## monoclinic Co-Al compound Co2Al5 in C2/m, (100) surface plane, 12.6 Å thin film
optB88-vdW results
density of electronic states g(E) within roughly 0.2 eV on either side of the Fermi level: 0.467 states/eV per atom

## monoclinic Cu-Al compound CuAl3 in C2/m
DFT-PBEsol results
density of electronic states g(E) within roughly 0.2 eV on either side of the Fermi level: 0.348 states/eV per atom